DFT results

Calculations on Hf4Cu2AsP (Pm) with r2SCAN yield an average partial charge on hafnium by Bader partitioning of 1.45 e, an average partial charge on copper by Bader partitioning of -1.25 e, an average partial charge on arsenic by Bader partitioning of -1.57 e and an average partial charge on phosphorus by Bader partitioning of -1.71 e.